Q: What does r2SCAN meta-GGA give for NaB6 (space group Pm-3m)?
A: The calculated density is 2.04 g/cm³, the energy above the convex hull of competing phases is 36 meV atom⁻¹ and the D(EF) is 0.15 per eV per atom.
Experiment gives NaB6 (phase not stated) a density of 2.12 g/cm³ (300 K, pycnometric).

Q: What does r²SCAN+rVV10 give for Sr2BeAs2 (space group P42/mcm)?
A: The calculated density is 4.46 g/cm³ and the energy of cohesion is 3.84 eV per atom.